Simulation summary

crystal  space group  system  theory  remark  surface energy γ [J/m^2]
hexagonal V2IrC  P6_3/mmc  (20-21) face  DFT (r2SCAN)  -  2.68
WMoB  Fmmm  (111) surface  DFT (r2SCAN)  -  3.27
ilmenite-type CuVO3  R-3  (10-11) surface  DFT (r2SCAN)  -  0.78
tetragonal V5Ge2B  I4/mcm  (110) face  DFT (r2SCAN)  -  2.12
orthorhombic In2VO5  Pnma  (100) face  DFT (r2SCAN)  -  1.08
hexagonal Sc3IrAl3Si2  P-62m  (11-20) face  DFT-PBEsol  -  1.66
tetragonal Cd2GeS4  I-4  (112) face  DFT (r2SCAN)  -  0.52
orthorhombic Li6Sr5  Cmmm  (131) face  DFT (r2SCAN)  -  0.40
tetragonal La2O2Te  I4/mmm  (102) face  DFT (r2SCAN)  -  0.77
K2Te3O7  P-1  (1-10) surface  DFT (r2SCAN)  -  0.26
B-Gd2O3  -  (40-1) face  DFT (r2SCAN)  -  1.09
tetragonal Cs4TeO5  I4  (121) face  DFT (r2SCAN)  -  0.30
cubic V3InN  Pm-3m  (111) face  DFT (r2SCAN)  -  1.89
orthorhombic Pd5CuIn2  Pbam  (031) face  DFT (r2SCAN)  -  1.36
triclinic Li4BiFeTe2O12  P1  (011) face  DFT (r2SCAN)  may be polar  0.99
tetragonal FeCrTeO6  P-42_1m  (210) face  DFT (r2SCAN)  may be polar  1.30
orthorhombic Sc3Co2Ge3  Cmcm  (010) face  DFT (r2SCAN)  -  1.15
orthorhombic Ba3Ag4Au4  Immm  (107) face  DFT (r2SCAN)  -  0.61
chalcopyrite ZnSnP2  I-42d  (102) surface  DFT (r2SCAN)  -  0.87
RbHfF5  Cmce  (101) surface  DFT (r2SCAN)  -  0.33
monoclinic CsGaS3  P2_1/c  (120) face  DFT (r2SCAN)  -  0.17
trigonal Li2Ni3Zn4  P-3m1  (10-11) face, non-spin-polarized  DFT (r2SCAN)  -  1.26
orthorhombic Lu2UO6  Immm  (110) face  DFT (r2SCAN)  -  0.83
hexagonal Cs3O  P6_3/mcm  (11-21) face  r²SCAN+rVV10  -  0.13